First-principles data

Task: estimate the MS-B86bl result for BaPbHfZrO6 (Cm).
Answer: energy relative to the composition-weighted average of BaPbHf<sub>2</sub>O<sub>6</sub> and BaPbZr<sub>2</sub>O<sub>6</sub> in their Imm2 forms -0.195 meV per atom